DFT results

RPA@r²SCAN predicts that Ta₂Cr (space group I4/mmm) has a formation energy from the elements of 0.01 eV/atom.
HSE06+D3(BJ) predicts that TaHf₂S₄Se₂ (space group P3m1) (remark: doubtful: it includes the strain energy of another functional's geometry) has a formation energy from the elements of -1.37 eV/atom.
BLYP gives wolframite-type FeVO₄ (space group P2/c) (remark: doubtful: it includes the strain energy of another functional's geometry) a formation energy from the elements of -2.10 eV/atom. Experimentally, FeVO4 (P-1) has a formation enthalpy of -277.72 kcal/mol (298 K).
r²SCAN+D3(BJ) predicts that C₂₆H₁₆O₂ (space group P2/c) has a formation energy from the elements of -0.09 eV/atom.
rev-vdW-DF2 predicts that Hf₂TiS₄Se₂ (space group Cm) has a formation energy from the elements of -1.50 eV/atom.
HSE06 gives MgTiRh4Zn2 (space group I-4m2) (remark: doubtful: it includes the strain energy of another functional's geometry) a formation energy from the elements of -0.81 eV/atom.
LAK predicts that Sn₂ZrSSe₅ (space group P3m1) (remark: doubtful: it includes the strain energy of another functional's geometry) has a formation energy from the elements of -0.76 eV/atom.
HSE06 predicts that Ti₂RuNiAs₂ (space group I4̄2d) has a formation energy from the elements of -0.91 eV/atom.
GGA-PBEsol predicts that AgRu (space group P4/mmm) has a formation energy from the elements of 0.66 eV/atom.
MACE-MPA-0 (machine-learned potential) gives Rb₂H₄AsPO₈ (space group C2) a formation energy from the elements of -1.77 eV/atom.
SevenNet-l3i5 (machine-learned potential) predicts that Al₆AsN₅ (space group P31m) has a formation energy from the elements of -1.08 eV/atom.
r²SCAN gives In₂Al₅P₅Sb₂ (space group R3m) a formation energy from the elements of -0.43 eV/atom.
GGA-PBEsol gives Ca2Ir4InSi3 (space group P-4m2) a formation energy from the elements of -0.73 eV/atom.
LDA gives SrPtP₆ (space group C2/m) (remark: doubtful: it includes the strain energy of another functional's geometry) a formation energy from the elements of -0.46 eV/atom.
vdW-DF-cx predicts that In₂Te₂ClBr (space group Cm) (remark: doubtful: it includes the strain energy of another functional's geometry) has a formation energy from the elements of -0.67 eV/atom.
GGA-PBEsol predicts that Ta7Pt (space group I4/mmm) has a formation energy from the elements of -0.20 eV/atom.
GGA-PBEsol predicts that NbRu₂Zn (space group Fm3̄m) has a formation energy from the elements of -0.24 eV/atom.
HSE06 predicts that Ti3VAl2N2 (space group P-6m2) (remark: doubtful: it includes the strain energy of another functional's geometry) has a formation energy from the elements of -1.18 eV/atom.
mBEEF gives Cd4SnS3Te2 (space group R3m) (remark: doubtful: it includes the strain energy of another functional's geometry) a formation energy from the elements of -0.39 eV/atom.
LDA gives Y2Rh5P2 (space group P4/mmm) (remark: doubtful: it includes the strain energy of another functional's geometry) a formation energy from the elements of -1.01 eV/atom.
GGA-PBEsol predicts that PdCoSn6 (space group R-3) has a formation energy from the elements of -0.10 eV/atom.
r²SCAN gives In₄P₂BiSb (space group Pmm2) a formation energy from the elements of -0.19 eV/atom.
MACE-MPA-0 (machine-learned potential) gives In2PSb (space group P-4m2) a formation energy from the elements of 0.15 eV/atom.
HSE06 gives La₂Pd (space group R3̄m) (remark: doubtful: it includes the strain energy of another functional's geometry) a formation energy from the elements of -0.52 eV/atom.
GGA-PBEsol predicts that HfTi₂CrC₄ (space group C2/m) has a formation energy from the elements of -0.61 eV/atom.
r²SCAN gives NiAuCo₃In (space group P6̄m2) a formation energy from the elements of 0.21 eV/atom.
HSE06 gives GeC (space group P4̄m2) (remark: doubtful: it includes the strain energy of another functional's geometry) a formation energy from the elements of 1.08 eV/atom.
RPA@r²SCAN gives Ti2CoPtSi2 (space group R3m) a formation energy from the elements of -0.40 eV/atom.
r²SCAN gives NaBaP (space group F-43m) a formation energy from the elements of -0.94 eV/atom.
MACE-MPA-0 (machine-learned potential) predicts that NaSrSnNbO₆ (space group F4̄3m) has a formation energy from the elements of -2.46 eV/atom.
TM predicts that Pt₅SSe₄Te₅ (space group P3m1) (remark: doubtful: it includes the strain energy of another functional's geometry) has a formation energy from the elements of -0.34 eV/atom.
HSE06 gives Ba₄As₂O (space group I4mm) (remark: doubtful: it includes the strain energy of another functional's geometry) a formation energy from the elements of -1.68 eV/atom.